Simulation summary

Q: What does RPBE//rev-vdW-DF2 give for SiHCl2_ads on ruthenium (0001) (remark: the same calculation in rev-vdW-DF2 missed its lab check)?
A: The reaction energy to form it from the gases HCl, SiH4 and H2 is -2.92 eV.